crystal & functional & r(C···H) of the scissile bond in the transition structure [Å] & abs(ν$_{imag}$) at the TS, rigid slab [cm-1] & net adsorbate charge at the transition state from Bader analysis [e] & zero-point vibrational energy correction to the forward reaction barrier [eV] \\
\hline
the reaction CHCHCHCHCH* → CHCHCHCHC* + H* on Ru(10-11) & rev-vdW-DF2 & 1.49 & 759 & -1.00 & -0.09 \\
H-elimination step cyclo[CH$_2$CH$_2$CH$_2$CH$_2$CH$_2$CH]* → cyclo[CH$_2$CH$_2$CH$_2$CH$_2$CHCH]* + H* on an Ir(211) slab & rev-vdW-DF2 & 1.44 & 623 & 0.02 & -0.13 \\